Computed values

Compound  Symmetry  Case  Theory  Remark  Result
wurtzite ZnO  P63mc  Hf on Zn's site, charge +2, no free-carrier scattering, 1e20 defects/cm³  HSE06 (partly with r2SCAN force constants) + T-matrix and Boltzmann transport  the same calculation in r2SCAN missed its lab check on dopants that give free carriers; the defect's scattering is probably a little low; the change in the bonds probably reaches beyond the atoms calculated  mean inverse phonon lifetime at 1.5 THz from defect-induced force-constant changes alone 22 ns⁻¹; mean inverse phonon lifetime at 2 THz from defect-induced force-constant changes alone 59 ns⁻¹; mean inverse phonon lifetime at 3 THz from defect-induced force-constant changes alone 37 ns⁻¹; mean inverse phonon lifetime at 4 THz from defect-induced force-constant changes alone 38 ns⁻¹
wurtzite beryllium oxide  -  Ge-on-Be substitution (Ge(Be)), neutral, defect concentration 1 × 10²⁰ cm⁻³  HSE06 (partly with r2SCAN force constants) + T-matrix and Boltzmann transport  the same calculation in r2SCAN missed its lab check  mean inverse phonon lifetime at 3 THz from defect-induced force-constant changes alone 16 ns⁻¹; mean inverse phonon lifetime at 4 THz from defect-induced force-constant changes alone 210 ns⁻¹; mean inverse phonon lifetime at 6 THz from defect-induced force-constant changes alone 180 ns⁻¹; mean inverse phonon lifetime at 8 THz from defect-induced force-constant changes alone 110 ns⁻¹; mean inverse phonon lifetime at 12 THz from defect-induced force-constant changes alone 120 ns⁻¹; mean inverse phonon lifetime at 16 THz from defect-induced force-constant changes alone 160 ns⁻¹
corundum (alumina)  -  Na-on-Al substitution (Na(Al)), defects of charge -2 at 1 × 10²⁰ cm⁻³, no scattering by free electrons or holes  HSE06 (partly with r2SCAN force constants) + T-matrix and Boltzmann transport  the same calculation in r2SCAN missed its lab check on dopants that give free carriers; the defect's scattering is probably a little low  mean inverse phonon lifetime at 2 THz from defect-induced force-constant changes alone 0.40 ns⁻¹; mean inverse phonon lifetime at 3 THz from defect-induced force-constant changes alone 2.1 ns⁻¹; mean inverse phonon lifetime at 4 THz from defect-induced force-constant changes alone 7.6 ns⁻¹; mean inverse phonon lifetime at 6 THz from defect-induced force-constant changes alone 85 ns⁻¹; mean inverse phonon lifetime at 8 THz from defect-induced force-constant changes alone 110 ns⁻¹; mean inverse phonon lifetime at 12 THz from defect-induced force-constant changes alone 160 ns⁻¹
3C-SiC  F-43m  N on C's site, charge +1, no free-carrier scattering, 1e20 defects/cm³  r2SCAN + T-matrix and Boltzmann transport  this method missed its lab check on dopants that give free carriers; the defect's scattering is probably a little low; the change in the bonds probably reaches beyond the atoms calculated  mean inverse phonon lifetime at 2 THz from defect-induced force-constant changes alone 0.0015 ns⁻¹; mean inverse phonon lifetime at 3 THz from defect-induced force-constant changes alone 0.0091 ns⁻¹; mean inverse phonon lifetime at 4 THz from defect-induced force-constant changes alone 0.037 ns⁻¹; mean inverse phonon lifetime at 6 THz from defect-induced force-constant changes alone 0.31 ns⁻¹; mean inverse phonon lifetime at 8 THz from defect-induced force-constant changes alone 1.7 ns⁻¹; mean inverse phonon lifetime at 12 THz from defect-induced force-constant changes alone 11 ns⁻¹
diamond cubic Si  Fd-3m  N on Si's site, neutral, 1 unpaired electron, N relaxed off the site, 1e20 defects/cm³  PBEsol (partly with r2SCAN force constants) + T-matrix and Boltzmann transport  the same calculation in r2SCAN missed its lab check; leaves out scattering by the defect's spin or reorientation; from a small supercell, whose images affect the defect strongly; sensitive to a small gap between the defect's levels  mean inverse phonon lifetime at 1 THz from defect-induced force-constant changes alone 0.25 ns⁻¹; mean inverse phonon lifetime at 1.5 THz from defect-induced force-constant changes alone 1.5 ns⁻¹; mean inverse phonon lifetime at 2 THz from defect-induced force-constant changes alone 6.6 ns⁻¹; mean inverse phonon lifetime at 3 THz from defect-induced force-constant changes alone 100 ns⁻¹; mean inverse phonon lifetime at 4 THz from defect-induced force-constant changes alone 100 ns⁻¹; mean inverse phonon lifetime at 6 THz from defect-induced force-constant changes alone 120 ns⁻¹
ZB indium arsenide  -  Sc-on-In substitution (Sc(In)), neutral, defect concentration 1 × 10²⁰ cm⁻³  r2SCAN + T-matrix and Boltzmann transport  this method missed its lab check; the host's gap nearly or wholly closes in this functional  mean inverse phonon lifetime at 0.5 THz from defect-induced force-constant changes alone 0.12 ns⁻¹; mean inverse phonon lifetime at 1 THz from defect-induced force-constant changes alone 4.1 ns⁻¹; mean inverse phonon lifetime at 1.5 THz from defect-induced force-constant changes alone 28 ns⁻¹; mean inverse phonon lifetime at 2 THz from defect-induced force-constant changes alone 19 ns⁻¹
corundum-type gallium oxide  -  C-on-Ga substitution (C(Ga)), q = +1, C relaxed off-site, no electron–phonon scattering, defect density 1e20 cm⁻³  HSE06 (partly with r2SCAN force constants) + T-matrix and Boltzmann transport  the same calculation in r2SCAN missed its lab check on dopants that give free carriers; the defect's scattering is probably a little low  mean inverse phonon lifetime at 1.5 THz from defect-induced force-constant changes alone 6.7 ns⁻¹; mean inverse phonon lifetime at 2 THz from defect-induced force-constant changes alone 21 ns⁻¹; mean inverse phonon lifetime at 3 THz from defect-induced force-constant changes alone 120 ns⁻¹; mean inverse phonon lifetime at 4 THz from defect-induced force-constant changes alone 150 ns⁻¹; mean inverse phonon lifetime at 6 THz from defect-induced force-constant changes alone 160 ns⁻¹; mean inverse phonon lifetime at 8 THz from defect-induced force-constant changes alone 180 ns⁻¹
indium gallium zinc oxide (ZnInGaO₄)  R3m  H-on-O substitution (H(O)), ordered configuration, Ga1Zn3-coordinated O site, defect charge +1, 1×10²⁰ defects per cm³, scattering by free carriers not included  HSE06 (partly with r2SCAN force constants) + T-matrix and Boltzmann transport  the same calculation in r2SCAN missed its lab check on dopants that give free carriers; the defect's scattering is probably a little low; the real, disordered material conducts heat much less well  mean inverse phonon lifetime at 0.5 THz from defect-induced force-constant changes alone 0.014 ns⁻¹; mean inverse phonon lifetime at 1 THz from defect-induced force-constant changes alone 0.24 ns⁻¹; mean inverse phonon lifetime at 1.5 THz from defect-induced force-constant changes alone 1.6 ns⁻¹; mean inverse phonon lifetime at 2 THz from defect-induced force-constant changes alone 13 ns⁻¹; mean inverse phonon lifetime at 3 THz from defect-induced force-constant changes alone 64 ns⁻¹; mean inverse phonon lifetime at 4 THz from defect-induced force-constant changes alone 57 ns⁻¹
zinc-blende indium phosphide  -  Si-on-P substitution (Si(P)), defects of charge -1 at 1 × 10²⁰ cm⁻³, no scattering by free electrons or holes  PBEsol (partly with r2SCAN force constants) + T-matrix and Boltzmann transport  the same calculation in r2SCAN missed its lab check on dopants that give free carriers; the defect's scattering is probably a little low; the change in the bonds probably reaches beyond the atoms calculated  mean inverse phonon lifetime at 0.5 THz from defect-induced force-constant changes alone 0.0077 ns⁻¹; mean inverse phonon lifetime at 1 THz from defect-induced force-constant changes alone 0.22 ns⁻¹; mean inverse phonon lifetime at 1.5 THz from defect-induced force-constant changes alone 7.9 ns⁻¹; mean inverse phonon lifetime at 2 THz from defect-induced force-constant changes alone 24 ns⁻¹; mean inverse phonon lifetime at 3 THz from defect-induced force-constant changes alone 1.1 ns⁻¹
beta-silicon nitride  -  H-on-N substitution (H(N)), N site at Wyckoff position 2c (3-fold axis), charge state 0, relaxed geometry with off-site H, defect density 1e20 cm⁻³  PBEsol (partly with r2SCAN force constants) + T-matrix and Boltzmann transport  the same calculation in r2SCAN missed its lab check; this method makes the pure crystal's conductivity far too high; rough, as an atom is too loosely held to be harmonic  mean inverse phonon lifetime at 2 THz from defect-induced force-constant changes alone 18 ns⁻¹; mean inverse phonon lifetime at 3 THz from defect-induced force-constant changes alone 130 ns⁻¹; mean inverse phonon lifetime at 4 THz from defect-induced force-constant changes alone 140 ns⁻¹; mean inverse phonon lifetime at 6 THz from defect-induced force-constant changes alone 82 ns⁻¹; mean inverse phonon lifetime at 8 THz from defect-induced force-constant changes alone 100 ns⁻¹; mean inverse phonon lifetime at 12 THz from defect-induced force-constant changes alone 100 ns⁻¹
wurtzite aluminum nitride  -  Sb-on-Al substitution (Sb(Al)), neutral, defect concentration 1 × 10²⁰ cm⁻³  PBEsol (partly with r2SCAN force constants) + T-matrix and Boltzmann transport  the same calculation in r2SCAN missed its lab check  mean inverse phonon lifetime at 2 THz from defect-induced force-constant changes alone 4.6 ns⁻¹; mean inverse phonon lifetime at 3 THz from defect-induced force-constant changes alone 66 ns⁻¹; mean inverse phonon lifetime at 4 THz from defect-induced force-constant changes alone 330 ns⁻¹; mean inverse phonon lifetime at 6 THz from defect-induced force-constant changes alone 95 ns⁻¹; mean inverse phonon lifetime at 8 THz from defect-induced force-constant changes alone 110 ns⁻¹; mean inverse phonon lifetime at 12 THz from defect-induced force-constant changes alone 89 ns⁻¹
C  Fd-3m  K on C's site, charge +1, 2 unpaired electrons, no free-carrier scattering, 1e20 defects/cm³  r2SCAN + T-matrix and Boltzmann transport  this method missed its lab check on dopants that give free carriers; leaves out scattering by the defect's spin or reorientation  mean inverse phonon lifetime at 4 THz from defect-induced force-constant changes alone 0.74 ns⁻¹; mean inverse phonon lifetime at 6 THz from defect-induced force-constant changes alone 4.5 ns⁻¹; mean inverse phonon lifetime at 8 THz from defect-induced force-constant changes alone 21 ns⁻¹; mean inverse phonon lifetime at 12 THz from defect-induced force-constant changes alone 250 ns⁻¹; mean inverse phonon lifetime at 16 THz from defect-induced force-constant changes alone 180 ns⁻¹; mean inverse phonon lifetime at 24 THz from defect-induced force-constant changes alone 130 ns⁻¹
zinc-blende GeSi  -  Zn-on-Ge substitution (Zn(Ge)), ordered host, 1×10²⁰ defects per cm³ in charge state -2, excluding free-carrier scattering  HSE06 (partly with r2SCAN force constants) + T-matrix and Boltzmann transport  the same calculation in r2SCAN missed its lab check on dopants that give free carriers; the real, disordered material conducts heat much less well  mean inverse phonon lifetime at 0.5 THz from defect-induced force-constant changes alone 0.0064 ns⁻¹; mean inverse phonon lifetime at 1 THz from defect-induced force-constant changes alone 0.10 ns⁻¹; mean inverse phonon lifetime at 1.5 THz from defect-induced force-constant changes alone 0.60 ns⁻¹; mean inverse phonon lifetime at 2 THz from defect-induced force-constant changes alone 3.2 ns⁻¹; mean inverse phonon lifetime at 3 THz from defect-induced force-constant changes alone 62 ns⁻¹; mean inverse phonon lifetime at 4 THz from defect-induced force-constant changes alone 40 ns⁻¹
zinc-blende GaP  F-43m  interstitial Zn, charge +2, no free-carrier scattering, 1e20 defects/cm³  HSE06 (partly with r2SCAN force constants) + T-matrix and Boltzmann transport  the same calculation in r2SCAN missed its lab check on dopants that give free carriers; the defect's scattering is probably a little low  mean inverse phonon lifetime at 0.5 THz from defect-induced force-constant changes alone 0.0025 ns⁻¹; mean inverse phonon lifetime at 1 THz from defect-induced force-constant changes alone 0.056 ns⁻¹; mean inverse phonon lifetime at 1.5 THz from defect-induced force-constant changes alone 0.53 ns⁻¹; mean inverse phonon lifetime at 2 THz from defect-induced force-constant changes alone 4.1 ns⁻¹; mean inverse phonon lifetime at 3 THz from defect-induced force-constant changes alone 56 ns⁻¹
monoclinic zirconia  P2₁/c  B-on-Zr substitution (B(Zr)), q = -1, B relaxed into a vacancy–B_i-like complex, phonon–electron scattering omitted, n_def = 1 × 10^20 cm^-3  PBEsol (partly with r2SCAN force constants) + T-matrix and Boltzmann transport  the same calculation in r2SCAN missed its lab check on dopants that give free carriers; the defect's scattering is probably a little low; the host's anharmonic force constants fit less well than usual  mean inverse phonon lifetime at 1.5 THz from defect-induced force-constant changes alone 9.5 ns⁻¹; mean inverse phonon lifetime at 2 THz from defect-induced force-constant changes alone 39 ns⁻¹; mean inverse phonon lifetime at 3 THz from defect-induced force-constant changes alone 150 ns⁻¹; mean inverse phonon lifetime at 4 THz from defect-induced force-constant changes alone 150 ns⁻¹; mean inverse phonon lifetime at 6 THz from defect-induced force-constant changes alone 170 ns⁻¹; mean inverse phonon lifetime at 8 THz from defect-induced force-constant changes alone 190 ns⁻¹
zinc-blende boron arsenide  -  Cu interstitial (Cuᵢ), defects of charge +1 at 1 × 10²⁰ cm⁻³, no scattering by free electrons or holes  PBEsol (partly with r2SCAN force constants) + T-matrix and Boltzmann transport  the same calculation in r2SCAN missed its lab check on dopants that give free carriers  mean inverse phonon lifetime at 1.5 THz from defect-induced force-constant changes alone 0.10 ns⁻¹; mean inverse phonon lifetime at 2 THz from defect-induced force-constant changes alone 0.38 ns⁻¹; mean inverse phonon lifetime at 3 THz from defect-induced force-constant changes alone 3.0 ns⁻¹; mean inverse phonon lifetime at 4 THz from defect-induced force-constant changes alone 23 ns⁻¹; mean inverse phonon lifetime at 6 THz from defect-induced force-constant changes alone 43 ns⁻¹; mean inverse phonon lifetime at 8 THz from defect-induced force-constant changes alone 59 ns⁻¹
boron nitride (BN)  F4̄3m  C-on-B substitution (C(B)), neutral charge state, 1 unpaired electron, defect concentration 1 × 10²⁰ cm⁻³  r2SCAN + T-matrix and Boltzmann transport  this method missed its lab check; leaves out scattering by the defect's spin or reorientation  mean inverse phonon lifetime at 3 THz from defect-induced force-constant changes alone 0.040 ns⁻¹; mean inverse phonon lifetime at 4 THz from defect-induced force-constant changes alone 0.13 ns⁻¹; mean inverse phonon lifetime at 6 THz from defect-induced force-constant changes alone 0.74 ns⁻¹; mean inverse phonon lifetime at 8 THz from defect-induced force-constant changes alone 2.9 ns⁻¹; mean inverse phonon lifetime at 12 THz from defect-induced force-constant changes alone 26 ns⁻¹; mean inverse phonon lifetime at 16 THz from defect-induced force-constant changes alone 63 ns⁻¹
diamond-cubic germanium  Fd3̄m  substitutional O dopant (O(Ge)), q = -2, O relaxed into a vacancy–O_i-like complex, phonon–electron scattering omitted, n_def = 1 × 10^20 cm^-3  HSE06 (partly with r2SCAN force constants) + T-matrix and Boltzmann transport  the same calculation in r2SCAN missed its lab check on dopants that give free carriers; rough, as its electronic state depends on the k-points; rough, as an atom is too loosely held to be harmonic; rough, as it relaxed to another structure than r2SCAN's; that move may be an artifact of one k-point  mean inverse phonon lifetime at 0.5 THz from defect-induced force-constant changes alone 0.24 ns⁻¹; mean inverse phonon lifetime at 1 THz from defect-induced force-constant changes alone 19 ns⁻¹; mean inverse phonon lifetime at 1.5 THz from defect-induced force-constant changes alone 96 ns⁻¹; mean inverse phonon lifetime at 2 THz from defect-induced force-constant changes alone 120 ns⁻¹; mean inverse phonon lifetime at 3 THz from defect-induced force-constant changes alone 97 ns⁻¹; mean inverse phonon lifetime at 4 THz from defect-induced force-constant changes alone 92 ns⁻¹
zinc-blende aluminum phosphide  -  H-on-P substitution (H(P)), 1×10²⁰ cm⁻³ neutral defects, hydrogen relaxed off-site into a vacancy–interstitial-like configuration  HSE06 (partly with r2SCAN force constants) + T-matrix and Boltzmann transport  the same calculation in r2SCAN missed its lab check  mean inverse phonon lifetime at 1 THz from defect-induced force-constant changes alone 0.52 ns⁻¹; mean inverse phonon lifetime at 1.5 THz from defect-induced force-constant changes alone 4.2 ns⁻¹; mean inverse phonon lifetime at 2 THz from defect-induced force-constant changes alone 39 ns⁻¹; mean inverse phonon lifetime at 3 THz from defect-induced force-constant changes alone 160 ns⁻¹; mean inverse phonon lifetime at 4 THz from defect-induced force-constant changes alone 100 ns⁻¹; mean inverse phonon lifetime at 6 THz from defect-induced force-constant changes alone 99 ns⁻¹
zinc-blende aluminum arsenide  -  Fe-on-Al substitution (Fe(Al)), defect density 1e20 cm-3, -1 charge state, 4 unpaired spins, electron-phonon scattering not included  r2SCAN + T-matrix and Boltzmann transport  this method missed its lab check on dopants that give free carriers; the defect's scattering is probably a little low; leaves out scattering by the defect's spin or reorientation  mean inverse phonon lifetime at 0.5 THz from defect-induced force-constant changes alone 0.010 ns⁻¹; mean inverse phonon lifetime at 1 THz from defect-induced force-constant changes alone 0.18 ns⁻¹; mean inverse phonon lifetime at 1.5 THz from defect-induced force-constant changes alone 1.2 ns⁻¹; mean inverse phonon lifetime at 2 THz from defect-induced force-constant changes alone 6.4 ns⁻¹; mean inverse phonon lifetime at 3 THz from defect-induced force-constant changes alone 51 ns⁻¹; mean inverse phonon lifetime at 4 THz from defect-induced force-constant changes alone 35 ns⁻¹
cubic boron phosphide  -  C-on-B substitution (C(B)), defects of charge +1 at 1 × 10²⁰ cm⁻³, no scattering by free electrons or holes  HSE06 (partly with r2SCAN force constants) + T-matrix and Boltzmann transport  the same calculation in r2SCAN missed its lab check on dopants that give free carriers  mean inverse phonon lifetime at 1.5 THz from defect-induced force-constant changes alone 0.0011 ns⁻¹; mean inverse phonon lifetime at 2 THz from defect-induced force-constant changes alone 0.0037 ns⁻¹; mean inverse phonon lifetime at 3 THz from defect-induced force-constant changes alone 0.022 ns⁻¹; mean inverse phonon lifetime at 4 THz from defect-induced force-constant changes alone 0.082 ns⁻¹; mean inverse phonon lifetime at 6 THz from defect-induced force-constant changes alone 0.73 ns⁻¹; mean inverse phonon lifetime at 8 THz from defect-induced force-constant changes alone 4.6 ns⁻¹
rutile tin dioxide  -  B-on-Sn substitution (B(Sn)), q = -1, B relaxed into a vacancy–B_i-like complex, phonon–electron scattering omitted, n_def = 1 × 10^20 cm^-3  HSE06 (partly with r2SCAN force constants) + T-matrix and Boltzmann transport  the same calculation in r2SCAN missed its lab check on dopants that give free carriers; the defect's scattering is probably a little low  mean inverse phonon lifetime at 1.5 THz from defect-induced force-constant changes alone 4.4 ns⁻¹; mean inverse phonon lifetime at 2 THz from defect-induced force-constant changes alone 18 ns⁻¹; mean inverse phonon lifetime at 3 THz from defect-induced force-constant changes alone 130 ns⁻¹; mean inverse phonon lifetime at 4 THz from defect-induced force-constant changes alone 120 ns⁻¹; mean inverse phonon lifetime at 6 THz from defect-induced force-constant changes alone 180 ns⁻¹; mean inverse phonon lifetime at 8 THz from defect-induced force-constant changes alone 120 ns⁻¹
B1 magnesium oxide  -  Au-on-Mg substitution (Au(Mg)), defects of charge -1 at 1 × 10²⁰ cm⁻³, no scattering by free electrons or holes  r2SCAN + T-matrix and Boltzmann transport  this method missed its lab check on dopants that give free carriers; the defect's scattering is probably a little low  mean inverse phonon lifetime at 2 THz from defect-induced force-constant changes alone 1.0 ns⁻¹; mean inverse phonon lifetime at 3 THz from defect-induced force-constant changes alone 5.3 ns⁻¹; mean inverse phonon lifetime at 4 THz from defect-induced force-constant changes alone 84 ns⁻¹; mean inverse phonon lifetime at 6 THz from defect-induced force-constant changes alone 73 ns⁻¹; mean inverse phonon lifetime at 8 THz from defect-induced force-constant changes alone 130 ns⁻¹; mean inverse phonon lifetime at 12 THz from defect-induced force-constant changes alone 190 ns⁻¹